Calculated properties

compound	space group	case	theory	remark	result
a-InGaO (In:Ga = 1:2)	-	O atom (bonded to 1 In and 3 Ga at 1.93 to 2.15 Å), sample 4, generated by quenching, no defect introduced	HSE06 on r²SCAN geometries	such values missed their lab check; a learned potential made the glass	oxygen-17 quadrupolar coupling C_Q 1.86 MHz
a-InZnO (In:Zn = 1:3)	-	Zn atom (bonded to 3 O and 1 H; to 4 O without the defect; 1.80 Å from the defect) at an O vacancy holding two H (charge +2; as one H on metal and a hydroxyl; the missing O was bonded to 4 Zn; nearest metals Zn at 1.9 Å, Zn at 1.9 Å, Zn at 2.1 Å, Zn at 3.2 Å and Zn at 3.4 Å)	HSE06 on r²SCAN geometries	such values missed their lab check; a learned potential made the glass	electric quadrupole interaction constant C_Q(⁶⁷Zn) -19.6 MHz
Si(100)-(2×1), with one H on each dimer atom	-	surface Si atom (bonded to 3 Si, and to Ni of the adsorbate; 1.3 Å below the adsorbate-free surface's top heavy atom; one of 2 alike) beside the adsorbed product of the step Si-H* + NiCp2 → Si-Ni(C5H5)* + CpH, coverage 0.85 per nm²	HSE06 ΔSCF on r²SCAN+rVV10 geometries	its lab check passed, but had no case like this; the product may have lower forms	Si 2p3/2 core-level binding energy (CLBE, from the surface's pre-adsorption vacuum level, aligned to one measured peak) 103.93 eV; binding energy offset of the silicon 2p3/2 photoemission peak from the substrate's own peak 0.02 eV
clean Ir(111)	-	surface Ir atom (bonded to 9 Ir, and to W of the adsorbate; 0.2 Å above the adsorbate-free surface's top heavy atom; one of 2 alike) beside the adsorbed product of the step WCl4* → WCl3* + Cl* (earlier: WCl5 dissociates at its bond to Cl), adsorption density 0.98 nm⁻²	r²SCAN on r²SCAN+rVV10 geometries	the product may have lower forms	atoms-in-molecules (AIM) charge on Ir in the ground state -0.27 e; Bader charge on Ir in the core-hole state, including the charge of the hole -0.40 e
clean Ru(0001)	-	ordered monolayer of the carboxylic acid C7H5F9O2 (R-COOH → RCOO* + ½ H2, R = 1H,1H,2H,2H-perfluorohexyl), molecules packed at 2.65 per nm², 1 to a cell	optB88-vdW on rev-vdW-DF2 geometries	not checked against measurements	SAM formation energy per molecule vs the unfunctionalized surface and gas-phase precursor (negative if exothermic) -1.99 eV
MgO	-	Ni substitutional on Mg (Ni_Mg), charge +1, spin 1/2, about D4h symmetry, nucleus: Mg with 6 O at 2.07 to 2.31 Å, 4.25 Å from the atom with the most spin, mean of 4 alike	DD-PBE0 on HSE06 geometries	the isotropic part lacks core polarization	²⁵Mg isotropic hyperfine coupling constant -0.56 MHz; axial component b of the ²⁵Mg hyperfine tensor (A∥ = A_iso + 2b) -0.05 MHz
monoclinic InAl₇N₈	No. 8	Li substitutional on Al (Li_Al), atomically ordered alloy, substitution at the 2a Wyckoff site, 4 neighbouring N atoms, average site–N distance 1.91 Å	HSE06	a lower state may be missing	zero-phonon transition energy for electron capture by the q = -1 defect 2.91 eV; reorganization energy for electron capture by the q = -1 defect 0.79 eV; ⟨ħω⟩ (e⁻ capture, initial q = -1) 74 meV; lower-bound Huang-Rhys factor for capture of an electron by the defect with charge -1 10.6; classical nonradiative multiphonon (NMP) barrier for electron capture in charge state -1 1.44 eV; peak photon energy emitted if electron capture by the -1 charge state is radiative 2.13 eV
V_Si near the interface of SiO₂ on strain-relaxed Si₀.₂₅Ge₀.₇₅(001)	-	Si₀.₂₅Ge₀.₇₅ side of interface 1, d = 8.0 Å, NN = 3 Ge + 1 Si	HSE06	one site in one model	M_tot (spin) for charge state -1 1 μ_B; minimum Ge–Ge distance across the vacancy (q = -1) 3.27 Å; Hirshfeld spin moment of the Ge atom carrying the most spin, charge state -1 0.30 μ_B